gaseous NbCl4(OtBu)⁻, doublet, anion of: (tert-butoxo)tetrachloroniobium / ωB97X-D3(BJ) / ∠(Cl–Nb–O)_max 119 deg